DFT results

According to r²SCAN, Ti4Ni4Si7 (I4/mmm, #139) has a bulk modulus K of 184 GPa. According to r²SCAN, Ca2ZnIrO6 (P21/c, #14) has a computed bandgap energy of 0.6 eV.